Calculations on CuZnAuSiTe₄ [#82] (temperature: 300) with r²SCAN yield a lattice thermal conductivity in its best direction at 300 K by the Boltzmann equation in r2SCAN of 1.14 W/(m K), a mean lattice thermal conductivity with one isotope of each element at 300 K by the Boltzmann equation in r2SCAN of 1.06 W/(m K), a share of the heat-carrying phonons' scattering that is by four-phonon collisions at 300 K by the Boltzmann equation in r2SCAN of 20.8 %, a free path beyond which half of the heat is carried at 300 K by the Boltzmann equation in r2SCAN of 30.3 nm, a lattice thermal conductivity along a at 300 K by the Boltzmann equation in r2SCAN of 1.14 W/(m K) and a lattice thermal conductivity along b at 300 K by the Boltzmann equation in r2SCAN of 1.14 W/(m K).

Calculations on PbBi₆O₁₂ [#2] with r²SCAN yield a lattice thermal conductivity in its best direction at 300 K by the Boltzmann equation in r2SCAN of 1.37 W/(m K).

Calculations on MgSc₂O₄ [#227] with r²SCAN yield a lattice thermal conductivity in its best direction at 300 K by the Boltzmann equation in r2SCAN of 23.13 W/(m K) and a rise in the lattice thermal conductivity in r2SCAN at 300 K with one isotope of each element of 0.8 %.

Calculations on Tl₂CaSe₂ [#166] (temperature: 300) with r2SCAN+rVV10 yield a lattice thermal conductivity in its best direction at 300 K by the Boltzmann equation in r2SCAN of 1.29 W/(m K), a mean lattice thermal conductivity with one isotope of each element at 300 K by the Boltzmann equation in r2SCAN of 1.17 W/(m K), a share of the heat-carrying phonons' scattering that is by four-phonon collisions at 300 K by the Boltzmann equation in r2SCAN of 9.3 %, a free path beyond which half of the heat is carried at 300 K by the Boltzmann equation in r2SCAN of 9.8 nm, a lattice thermal conductivity along a at 300 K by the Boltzmann equation in r2SCAN of 1.29 W/(m K) and a lattice thermal conductivity along b at 300 K by the Boltzmann equation in r2SCAN of 1.29 W/(m K).

Calculations on orthorhombic ZnSnN₂ [#33] (temperature: 300) with r²SCAN yield a lattice thermal conductivity in its best direction at 300 K by the Boltzmann equation in r2SCAN of 47.21 W/(m K), a mean lattice thermal conductivity with one isotope of each element at 300 K by the Boltzmann equation in r2SCAN of 53.34 W/(m K), a share of the heat-carrying phonons' scattering that is by four-phonon collisions at 300 K by the Boltzmann equation in r2SCAN of 5.6 %, a free path beyond which half of the heat is carried at 300 K by the Boltzmann equation in r2SCAN of 283.5 nm, a lattice thermal conductivity along a at 300 K by the Boltzmann equation in r2SCAN of 45.27 W/(m K) and a lattice thermal conductivity along b at 300 K by the Boltzmann equation in r2SCAN of 44.41 W/(m K).

Calculations on calcite-type GaBO₃ (temperature: 300) with r²SCAN yield a lattice thermal conductivity in its best direction at 300 K by the Boltzmann equation in r2SCAN of 17.54 W/(m K), a mean lattice thermal conductivity with one isotope of each element at 300 K by the Boltzmann equation in r2SCAN of 17.46 W/(m K), a share of the heat-carrying phonons' scattering that is by four-phonon collisions at 300 K by the Boltzmann equation in r2SCAN of 2.8 %, a free path beyond which half of the heat is carried at 300 K by the Boltzmann equation in r2SCAN of 39.0 nm, a lattice thermal conductivity along a at 300 K by the Boltzmann equation in r2SCAN of 16.91 W/(m K) and a lattice thermal conductivity along b at 300 K by the Boltzmann equation in r2SCAN of 16.91 W/(m K).

Calculations on ZrSn₂O₆ [#65] (temperature: 300) with r²SCAN yield a lattice thermal conductivity in its best direction at 300 K by the Boltzmann equation in r2SCAN of 37.08 W/(m K), a mean lattice thermal conductivity with one isotope of each element at 300 K by the Boltzmann equation in r2SCAN of 27.95 W/(m K), a share of the heat-carrying phonons' scattering that is by four-phonon collisions at 300 K by the Boltzmann equation in r2SCAN of 4.0 %, a free path beyond which half of the heat is carried at 300 K by the Boltzmann equation in r2SCAN of 64.4 nm, a lattice thermal conductivity along a at 300 K by the Boltzmann equation in r2SCAN of 22.27 W/(m K) and a lattice thermal conductivity along b at 300 K by the Boltzmann equation in r2SCAN of 21.96 W/(m K).

Calculations on AlN [#216] (temperature: 300, grain: 20) with r2SCAN+rVV10 yield a lattice thermal conductivity in its best direction at 300 K by the Boltzmann equation in r2SCAN of 321.45 W/(m K), a mean lattice thermal conductivity with one isotope of each element at 300 K by the Boltzmann equation in r2SCAN of 321.81 W/(m K), a share of the heat-carrying phonons' scattering that is by four-phonon collisions at 300 K by the Boltzmann equation in r2SCAN of 2.0 %, a free path beyond which half of the heat is carried at 300 K by the Boltzmann equation in r2SCAN of 173.3 nm, a lattice thermal conductivity along a at 300 K by the Boltzmann equation in r2SCAN of 321.45 W/(m K) and a lattice thermal conductivity along b at 300 K by the Boltzmann equation in r2SCAN of 321.45 W/(m K). Experimentally, AlN (P63mc) has a thermal conductivity of 285 W/(m K) (300 K).

Calculations on ZnAl₂SiAs₄ [#121] (temperature: 300) with r²SCAN yield a lattice thermal conductivity in its best direction at 300 K by the Boltzmann equation in r2SCAN of 30.59 W/(m K), a mean lattice thermal conductivity with one isotope of each element at 300 K by the Boltzmann equation in r2SCAN of 31.62 W/(m K), a share of the heat-carrying phonons' scattering that is by four-phonon collisions at 300 K by the Boltzmann equation in r2SCAN of 10.0 %, a free path beyond which half of the heat is carried at 300 K by the Boltzmann equation in r2SCAN of 363.6 nm, a lattice thermal conductivity along a at 300 K by the Boltzmann equation in r2SCAN of 30.40 W/(m K) and a lattice thermal conductivity along b at 300 K by the Boltzmann equation in r2SCAN of 30.40 W/(m K).

Calculations on In7Ir9S24 [C2/m] with r2SCAN+rVV10 yield a lattice thermal conductivity in its best direction at 300 K by the Boltzmann equation in r2SCAN of 10.37 W/(m K).

With r²SCAN, we obtain for RbIrTaO₆ [#44] (temperature: 300) (remark: without scattering by spins) a lattice thermal conductivity in its best direction at 300 K by the Boltzmann equation in r2SCAN of 1.83 W/(m K), a mean lattice thermal conductivity with one isotope of each element at 300 K by the Boltzmann equation in r2SCAN of 1.71 W/(m K), a lattice thermal conductivity along a at 300 K by the Boltzmann equation in r2SCAN of 1.69 W/(m K), a lattice thermal conductivity along b at 300 K by the Boltzmann equation in r2SCAN of 1.72 W/(m K) and a lattice thermal conductivity along c at 300 K by the Boltzmann equation in r2SCAN of 1.82 W/(m K).

Calculations on Ga₃Rh₅O₁₂ [#1] (temperature: 300) with r²SCAN yield a lattice thermal conductivity in its best direction at 300 K by the Boltzmann equation in r2SCAN of 18.13 W/(m K), a mean lattice thermal conductivity with one isotope of each element at 300 K by the Boltzmann equation in r2SCAN of 17.11 W/(m K), a share of the heat-carrying phonons' scattering that is by four-phonon collisions at 300 K by the Boltzmann equation in r2SCAN of 3.1 %, a free path beyond which half of the heat is carried at 300 K by the Boltzmann equation in r2SCAN of 97.6 nm, a lattice thermal conductivity along a at 300 K by the Boltzmann equation in r2SCAN of 16.38 W/(m K) and a lattice thermal conductivity along b at 300 K by the Boltzmann equation in r2SCAN of 16.93 W/(m K).

With r²SCAN, we obtain for Cu3Au3Nb2Se8 [R3m] (temperature: 300) a lattice thermal conductivity in its best direction at 300 K by the Boltzmann equation in r2SCAN of 0.60 W/(m K), a mean lattice thermal conductivity with one isotope of each element at 300 K by the Boltzmann equation in r2SCAN of 0.54 W/(m K), a share of the heat-carrying phonons' scattering that is by four-phonon collisions at 300 K by the Boltzmann equation in r2SCAN of 34.2 %, a free path beyond which half of the heat is carried at 300 K by the Boltzmann equation in r2SCAN of 13.4 nm, a lattice thermal conductivity along a at 300 K by the Boltzmann equation in r2SCAN of 0.50 W/(m K) and a lattice thermal conductivity along b at 300 K by the Boltzmann equation in r2SCAN of 0.50 W/(m K).

Calculations on YAl(BO₃)₂ [#148] (temperature: 300, grain: 20) with r²SCAN yield a lattice thermal conductivity in its best direction at 300 K by the Boltzmann equation in r2SCAN of 12.53 W/(m K), a mean lattice thermal conductivity with one isotope of each element at 300 K by the Boltzmann equation in r2SCAN of 11.71 W/(m K), a share of the heat-carrying phonons' scattering that is by four-phonon collisions at 300 K by the Boltzmann equation in r2SCAN of 3.6 %, a free path beyond which half of the heat is carried at 300 K by the Boltzmann equation in r2SCAN of 49.9 nm, a lattice thermal conductivity along a at 300 K by the Boltzmann equation in r2SCAN of 12.53 W/(m K) and a lattice thermal conductivity along b at 300 K by the Boltzmann equation in r2SCAN of 12.53 W/(m K).

With r²SCAN, we obtain for Sc₇As₃Se₆ [#123] (temperature: 300) (remark: without scattering by electrons) a lattice thermal conductivity in its best direction at 300 K by the Boltzmann equation in r2SCAN of 8.56 W/(m K), a mean lattice thermal conductivity with one isotope of each element at 300 K by the Boltzmann equation in r2SCAN of 6.83 W/(m K), a lattice thermal conductivity along a at 300 K by the Boltzmann equation in r2SCAN of 5.74 W/(m K), a lattice thermal conductivity along b at 300 K by the Boltzmann equation in r2SCAN of 5.74 W/(m K) and a lattice thermal conductivity along c at 300 K by the Boltzmann equation in r2SCAN of 8.56 W/(m K).

Calculations on RaSiO₃ [#2] (temperature: 300) with r²SCAN yield a lattice thermal conductivity in its best direction at 300 K by the Boltzmann equation in r2SCAN of 0.96 W/(m K), a mean lattice thermal conductivity with one isotope of each element at 300 K by the Boltzmann equation in r2SCAN of 0.77 W/(m K), a share of the heat-carrying phonons' scattering that is by four-phonon collisions at 300 K by the Boltzmann equation in r2SCAN of 12.9 %, a free path beyond which half of the heat is carried at 300 K by the Boltzmann equation in r2SCAN of 5.6 nm, a lattice thermal conductivity along a at 300 K by the Boltzmann equation in r2SCAN of 0.73 W/(m K) and a lattice thermal conductivity along b at 300 K by the Boltzmann equation in r2SCAN of 0.70 W/(m K).

With r2SCAN+rVV10, we obtain for CsRbCdSiSe₄ [#15] a lattice thermal conductivity in its best direction at 300 K by the Boltzmann equation in r2SCAN of 0.41 W/(m K).

With r²SCAN, we obtain for ZnGa₂GeN₄ [#82] (temperature: 300) a lattice thermal conductivity in its best direction at 300 K by the Boltzmann equation in r2SCAN of 87.93 W/(m K), a mean lattice thermal conductivity with one isotope of each element at 300 K by the Boltzmann equation in r2SCAN of 97.92 W/(m K), a share of the heat-carrying phonons' scattering that is by four-phonon collisions at 300 K by the Boltzmann equation in r2SCAN of 3.3 %, a free path beyond which half of the heat is carried at 300 K by the Boltzmann equation in r2SCAN of 372.1 nm, a lattice thermal conductivity along a at 300 K by the Boltzmann equation in r2SCAN of 87.93 W/(m K) and a lattice thermal conductivity along b at 300 K by the Boltzmann equation in r2SCAN of 87.93 W/(m K).

Calculations on La₂MoO₆ [#142] with r²SCAN yield a lattice thermal conductivity in its best direction at 300 K by the Boltzmann equation in r2SCAN of 3.44 W/(m K).

With r²SCAN, we obtain for Cs₅GeSbAs₂ [#62] (temperature: 300) a lattice thermal conductivity in its best direction at 300 K by the Boltzmann equation in r2SCAN of 0.31 W/(m K), a mean lattice thermal conductivity with one isotope of each element at 300 K by the Boltzmann equation in r2SCAN of 0.27 W/(m K), a share of the heat-carrying phonons' scattering that is by four-phonon collisions at 300 K by the Boltzmann equation in r2SCAN of 14.7 %, a free path beyond which half of the heat is carried at 300 K by the Boltzmann equation in r2SCAN of 8.2 nm, a lattice thermal conductivity along a at 300 K by the Boltzmann equation in r2SCAN of 0.26 W/(m K) and a lattice thermal conductivity along b at 300 K by the Boltzmann equation in r2SCAN of 0.31 W/(m K).

Calculations on NaAlO₂ [#194] (temperature: 300, grain: 2) with r²SCAN yield a lattice thermal conductivity in its best direction at 300 K by the Boltzmann equation in r2SCAN of 26.14 W/(m K), a mean lattice thermal conductivity with one isotope of each element at 300 K by the Boltzmann equation in r2SCAN of 21.85 W/(m K), a share of the heat-carrying phonons' scattering that is by four-phonon collisions at 300 K by the Boltzmann equation in r2SCAN of 6.1 %, a free path beyond which half of the heat is carried at 300 K by the Boltzmann equation in r2SCAN of 12.7 nm, a lattice thermal conductivity along a at 300 K by the Boltzmann equation in r2SCAN of 26.14 W/(m K) and a lattice thermal conductivity along b at 300 K by the Boltzmann equation in r2SCAN of 26.14 W/(m K).

Calculations on Zn₃CoS₄ [#215] (temperature: 300) with r2SCAN+rVV10 (remark: without scattering by spins) yield a lattice thermal conductivity in its best direction at 300 K by the Boltzmann equation in r2SCAN of 40.75 W/(m K), a mean lattice thermal conductivity with one isotope of each element at 300 K by the Boltzmann equation in r2SCAN of 45.25 W/(m K), a lattice thermal conductivity along a at 300 K by the Boltzmann equation in r2SCAN of 40.75 W/(m K), a lattice thermal conductivity along b at 300 K by the Boltzmann equation in r2SCAN of 40.75 W/(m K) and a lattice thermal conductivity along c at 300 K by the Boltzmann equation in r2SCAN of 40.75 W/(m K).

Calculations on ordered Mg₀.₅Zn₀.₅O [#156] (temperature: 300, grain: 20) with r²SCAN yield a lattice thermal conductivity in its best direction at 300 K by the Boltzmann equation in r2SCAN of 51.04 W/(m K), a mean lattice thermal conductivity with one isotope of each element at 300 K by the Boltzmann equation in r2SCAN of 49.99 W/(m K), a share of the heat-carrying phonons' scattering that is by four-phonon collisions at 300 K by the Boltzmann equation in r2SCAN of 6.8 %, a free path beyond which half of the heat is carried at 300 K by the Boltzmann equation in r2SCAN of 78.5 nm, a lattice thermal conductivity along a at 300 K by the Boltzmann equation in r2SCAN of 51.04 W/(m K) and a lattice thermal conductivity along b at 300 K by the Boltzmann equation in r2SCAN of 51.04 W/(m K).

Calculations on Zn3BeSe4 [R3m] (temperature: 300) with r²SCAN yield a lattice thermal conductivity in its best direction at 300 K by the Boltzmann equation in r2SCAN of 16.00 W/(m K), a mean lattice thermal conductivity with one isotope of each element at 300 K by the Boltzmann equation in r2SCAN of 16.03 W/(m K), a share of the heat-carrying phonons' scattering that is by four-phonon collisions at 300 K by the Boltzmann equation in r2SCAN of 13.2 %, a free path beyond which half of the heat is carried at 300 K by the Boltzmann equation in r2SCAN of 188.0 nm, a lattice thermal conductivity along a at 300 K by the Boltzmann equation in r2SCAN of 16.00 W/(m K) and a lattice thermal conductivity along b at 300 K by the Boltzmann equation in r2SCAN of 16.00 W/(m K).